DFT results

compound & system & theory & remark & defect segregation energy, E_seg, from the MoSi₂ bulk to the boundary (negative for attraction) [eV] \\
\hline
diffusion of the Si vacancy along the coincidence interface of tetragonal MoSi2(110) with β-Si3N4(0001) & 3:1 lattice match, 29.9° rotation, strains of 3.1% and 2.8% in Si₃N₄ & RPBE & the same calculation in r2SCAN missed its lab check; an idealized interface & -0.53 \\
diffusion of the Si self-interstitial along the coincidence interface of tetragonal MoSi2(110) with Si-terminated 3C-SiC(111) & 4:9 lattice match, 0.1° rotation, strains of -2% and -2.3% in SiC & RPBE & the same calculation in r2SCAN missed its lab check; an idealized interface & -3.02 \\
diffusion of the Mo self-interstitial along the (112)[1-10] symmetric tilt grain boundary in C11b MoSi2 & - & PBEsol & not checked against measurements & -6.21 \\
diffusion of the Si vacancy along the coincidence interface of tetragonal MoSi2(110) with N-terminated wurtzite AlN(000-1) & matched at 4:9 surface cells, rotated by 0.1°, AlN strained by -2.8% and -3.1% & RPBE & the same calculation in r2SCAN missed its lab check; an idealized interface & -1.29 \\